Calculated properties

Ag5Sn (C2) by r²SCAN → nearest neighbours (Ag–Ag) 2.93 Å, nearest neighbours (Ag–Sn) 2.95 Å
ScRhCuZn (I-4m2, #119) by r²SCAN → nearest neighbours (Rh–Zn) 2.71 Å, nearest neighbours (Sc–Cu) 2.71 Å, nearest neighbours (Sc–Rh) 2.71 Å
Cs₃Na₂Sb₄ (C2/m, #12) by r2SCAN+rVV10 → nearest neighbours (Sb–Sb) 2.80 Å, nearest neighbours (Na–Sb) 3.17 Å, nearest neighbours (Cs–Sb) 3.79 Å
Ag5Au4In (C2/m) by r²SCAN → nearest neighbours (Ag–Au) 2.87 Å, nearest neighbours (Ag–Ag) 2.89 Å, nearest neighbours (Au–In) 2.89 Å